Simulation summary

r2SCAN+rVV10 run on Cd5Se4S (space group P3m1) finished: average Bader volume of Cd = 21.8 Å^3, average Bader volume of Se = 34.3 Å^3, average Bader volume of S = 31.0 Å^3
r2SCAN+rVV10 run on In2Po4Ra (space group I422) finished: average Bader volume of Ra = 34.3 Å^3, average Bader volume of In = 24.6 Å^3, average Bader volume of Po = 49.7 Å^3
r2SCAN run on Hf3Pt12Ga (space group P4/mmm) finished: average Bader volume of Hf = 11.3 Å^3, average Bader volume of Pt = 17.3 Å^3, average Bader volume of Ga = 10.8 Å^3
r2SCAN+rVV10 run on Ag4InS8Y3 (space group R-3m) finished: average Bader volume of Ag = 18.5 Å^3, average Bader volume of Y = 14.2 Å^3, average Bader volume of In = 15.5 Å^3, average Bader volume of S = 25.1 Å^3